Formula & Space group & System & Functional & Remark & Result \\
\hline
monoclinic GeSi$_5$C$_5$Sn & Pm & +2% biaxial strain in the (001) plane, other dimensions held & DFT-r2SCAN & - & N(E) within ~0.4 eV of E$_F$ 0.096 states/eV per atom \\
V6AlSiC4 & P-6m2 & - & AM05 & - & N(E) within ~0.4 eV of E$_F$ 0.584 states/eV per atom \\
orthorhombic ZrWMo$_2$S$_8$ & Pmm2 & - & TPSS & doubtful: the average over energy may be far from the value at the Fermi level itself, and can even change the other way & N(E) within ~0.4 eV of E$_F$ 0.294 states/eV per atom \\
monoclinic WMo$_2$N$_3$ & C2/m & +2.4% uniaxial strain along [001], other dimensions held & DFT-PBEsol & - & N(E) within ~0.4 eV of E$_F$ 0.482 states/eV per atom; E(ε) − E(0) 13.94 meV/atom; uniaxial stress (tension positive) 18.41 GPa \\
Ag12Sn3Sb & Pmm2 & -3% uniaxial strain along [100] & DFT-PBEsol & - & N(E) within ~0.4 eV of E$_F$ 0.247 states/eV per atom; E(ε) − E(0) 5.051 meV/atom; uniaxial stress (tension positive) -2.938 GPa \\
orthorhombic HfTaSi$_2$ & Pmm2 & at 2.5 GPa & RPBE & - & N(E) within ~0.4 eV of E$_F$ 0.459 states/eV per atom \\
trigonal Nb$_2$W$_2$S$_7$Se & P3m1 & - & MS2 & - & N(E) within ~0.4 eV of E$_F$ 0.348 states/eV per atom \\
MoC & P3m1 & -1.5% biaxial strain in the (0001) plane & DFT-r2SCAN & doubtful: the average over energy may be far from the value at the Fermi level itself, and can even change the other way & N(E) within ~0.4 eV of E$_F$ 0.398 states/eV per atom \\
trigonal NbWMo$_2$Se$_8$ & P3m1 & -3% biaxial strain in the (0001) plane, other dimensions held & PBE+D3(BJ) & - & N(E) within ~0.4 eV of E$_F$ 0.249 states/eV per atom; E(ε) − E(0) 27.34 meV/atom; direction-averaged in-plane stress σ$_{ip}$ (positive for tension) -7.505 GPa \\
W2SeTe3 & Pm & -1.5% uniaxial strain along [010] & rev-vdW-DF2 & - & N(E) within ~0.4 eV of E$_F$ 0.275 states/eV per atom; E(ε) − E(0) 2.034 meV/atom; uniaxial stress (tension positive) -1.675 GPa \\
rhombohedral ZrNbN$_2$ & R$\bar{3}$m & - & DFT-r2SCAN & - & N(E) within ~0.4 eV of E$_F$ 0.351 states/eV per atom \\
orthorhombic Ti$_3$VO$_8$ & Cmmm & +2.4% biaxial strain in the (001) plane, other dimensions held & DFT-PBEsol & doubtful & N(E) within ~0.4 eV of E$_F$ 0.293 states/eV per atom; near-E$_F$ spin polarization 84.76 %; E(ε) − E(0) 15.42 meV/atom \\
VFe6Co5 & Cmmm & +2.25% shear strain between [100] and [010] & revPBE & doubtful & N(E) within ~0.4 eV of E$_F$ 0.767 states/eV per atom; near-E$_F$ spin polarization -42.97 %; highest spin magnetic moment among all atomic sites 2.827 μB \\
trigonal Ta$_2$W$_2$SSe$_7$ & P3m1 & - & PBE+D3(BJ) & - & N(E) within ~0.4 eV of E$_F$ 0.353 states/eV per atom \\
tetragonal VTaO$_4$ & I$\bar{4}$m2 & spins ferromagnetic & DFT-r2SCAN & - & N(E) within ~0.4 eV of E$_F$ 0.237 states/eV per atom; near-E$_F$ spin polarization 90.25 %; highest spin magnetic moment among all atomic sites 1.860 μB \\
hexagonal Nb$_2$SSe$_3$ & P$\bar{6}$m2 & +1.5% biaxial strain in the (0001) plane & GFN1-xTB (tight binding) & - & N(E) within ~0.4 eV of E$_F$ 1.060 states/eV per atom; E(ε) − E(0) 3.063 meV/atom; direction-averaged in-plane stress σ$_{ip}$ (positive for tension) 1.423 GPa \\
hexagonal LaYRh$_6$Ga$_4$ & P6/mmm & - & DFT-r2SCAN & doubtful & N(E) within ~0.4 eV of E$_F$ 0.510 states/eV per atom \\
orthorhombic WTi$_2$VS$_8$ & Cmm2 & +2.4% biaxial strain in the (001) plane & DFT-r2SCAN & - & N(E) within ~0.4 eV of E$_F$ 0.590 states/eV per atom; E(ε) − E(0) 12.28 meV/atom; direction-averaged in-plane stress σ$_{ip}$ (positive for tension) 4.283 GPa \\
orthorhombic Ta$_3$CN$_2$ & Pmm2 & - & PW91 & - & N(E) within ~0.4 eV of E$_F$ 0.233 states/eV per atom \\
orthorhombic ZrVO$_4$ & Pmc2$_1$ & no spin & rev-vdW-DF2+U & - & N(E) within ~0.4 eV of E$_F$ 0.367 states/eV per atom \\
monoclinic HfTi$_2$N$_3$ & C2/m & +3% biaxial strain in the (001) plane, other dimensions held & DFT-PBEsol & - & N(E) within ~0.4 eV of E$_F$ 0.412 states/eV per atom; E(ε) − E(0) 34.62 meV/atom; direction-averaged in-plane stress σ$_{ip}$ (positive for tension) 17.36 GPa \\
monoclinic W$_4$GeSi$_7$ & Pm & +1.6% biaxial strain in the (001) plane, other dimensions held & DFT-PBEsol & - & N(E) within ~0.4 eV of E$_F$ 0.165 states/eV per atom \\
tetragonal MnPt$_5$Ni$_6$ & P4/mmm & +2% biaxial strain in the (001) plane & DFT (LDA) & - & N(E) within ~0.4 eV of E$_F$ 1.609 states/eV per atom; near-E$_F$ spin polarization -22.42 %; highest spin magnetic moment among all atomic sites 3.290 μB \\
orthorhombic NbW$_2$MoSi$_8$ & Cmmm & +3% biaxial strain in the (100) plane, other dimensions held & DFT-r2SCAN & doubtful: the average over energy may be far from the value at the Fermi level itself, and can even change the other way & N(E) within ~0.4 eV of E$_F$ 0.237 states/eV per atom \\